| Formula | Theory | Remark | Energy difference between substitutional F and the most stable state of F there [eV] | Relative energy of interstitial F, referenced to the most stable F state there [eV] |
|---|---|---|---|---|
| F diffusion along the Σ3 (111)[1-10] symmetric tilt grain boundary in bcc W | r2SCAN | this method missed its lab check | 0.61 | 0.00 |